First-principles data

[PET-OMat-S (machine-learned potential)] CsRb3Tl2In2Te4 (space group Pm) (remark: without LO-TO splitting): highest phonon wavenumber at q = 0 (without LO–TO splitting) = 117 cm-1
[WC] Cd3Hg2S4Se (space group R3m) (remark: doubtful: it includes the strain energy of another functional's geometry): formation energy = -0.42 eV/atom
[HSE06 hybrid DFT] WMnFeAl (space group F-43m), +1% biaxial strain in the (001) plane: volume = 12.3 Å³/atom
[DFT (PBEsol)] NbGa (space group Cmcm): aggregate shear-wave velocity VS = 3.108 km/s, elastic-constant Debye temperature TD = 408.6 K
[r2SCAN meta-GGA] InCu3O2 (space group P2): volume = 15.4 Å³/atom
[DFT (PBEsol)] Zr5Ga (space group Cmmm) (remark: doubtful: the average over energy may be far from the value at the Fermi level itself, and can even change the other way): near-Fermi-level density of states (DOS, window half-width ≈ 0.2 eV) = 1.074 states/eV per atom
[r2SCAN meta-GGA] Pt3Sn (space group P6_3/mmc), on the lattice of Ni3Sn: computed bandgap energy = 0.00 eV
[HSE12+SOC] Y2S3 (space group R-3), on the lattice of Sc2S3: computed bandgap energy = 2.93 eV [experiment: unstrained Y2S3 (monoclinic, P21/m): band gap = 2.58 eV]